{"compound": "WI2 adsorbed on Si-terminated tetragonal WSi2(112)", "method": "rev-vdW-DF2", "remark": "some starts fell apart, so it may be short-lived", "smallest bond length between W of the adsorbate and Si of the surface [Å]": 2.49, "nearest-neighbour distance from adsorbate W to surface W [Å]": 3.24, "smallest bond length between I of the adsorbate and Si of the surface [Å]": 2.70, "intramolecular W–I bond length of the adsorbed species [Å]": 2.87}